Calculated properties

When C$_{15}$H$_{12}$FN$_{3}$O$_{2}$ [P$\bar{1}$] is calculated with r²SCAN+rVV10, the b-axis electron effective mass is 1.9 mₑ and the electron m* at 11° relative to [101] is 47 mₑ.

We ran r2SCAN meta-GGA on PtSnS [Pca2$_{1}$] and found that its c-axis electron effective mass is 0.19 mₑ, its a-axis electron effective mass is 0.24 mₑ and its b-axis electron effective mass is 0.32 mₑ.

We ran r²SCAN+U on Ba$_{2}$V$_{3}$O$_{8}$(OH) [P2$_{1}$/m] and found that its b-axis electron effective mass is 5.2 mₑ.

When Ca$_{4}$PNSe [Cmcm] is calculated with r2SCAN meta-GGA, the c-axis electron effective mass is 0.32 mₑ, the a-axis electron effective mass is 0.32 mₑ and the b-axis electron effective mass is 1.1 mₑ.

When Na$_{3}$TmI$_{6}$ [C2] is calculated with r²SCAN+rVV10, the electron eff. mass (14° off the (100) normal) is 1.1 mₑ and the conduction-band effective mass normal to that direction is 1.4 mₑ.

We ran r²SCAN+rVV10 on Rb$_{2}$Na$_{3}$InBr$_{6}$ [C2/m] and found that its c-axis electron effective mass is 0.56 mₑ and its b-axis electron effective mass is 0.91 mₑ.

We ran r²SCAN+rVV10 on RbTlGeOSeS [C2/m] and found that its effective mass of electrons at an angle of 18° to the crystallographic a axis is 0.51 mₑ, its m$_{e}$* (18° from c*) is 0.93 mₑ and its b-axis electron effective mass is 3.0 mₑ.

We ran r²SCAN+U on CeGa$_{3}$(BO$_{3}$)$_{4}$ [R32] and found that its conduction-band effective mass parallel to the ab plane is 46 mₑ.

We ran r²SCAN+rVV10 on NpI$_{3}$Cl [Cmcm] and found that its a-axis electron effective mass is 5.0 mₑ.

When BaInCrF$_{6}$ [P3m1] is calculated with r²SCAN+U, the conduction-band effective mass parallel to the ab plane is 5.4 mₑ and the c-axis electron effective mass is 7.6 mₑ.

When InSnF$_{4}$ [P$\bar{1}$] is calculated with r2SCAN meta-GGA, the electron m* at 13° relative to [110] is 0.83 mₑ, the electron m* at 4° relative to [011] is 1.2 mₑ and the electron m* at 19° relative to [1$\bar{1}$1] is 3.7 mₑ.

We ran r²SCAN+rVV10 on C$_{2}$H$_{4}$N$_{8}$O$_{6}$ [P$\bar{1}$] and found that its electron eff. mass (6° off the (100) normal) is 9.0 mₑ and its effective electron mass along a direction 12° from [010] is 34 mₑ.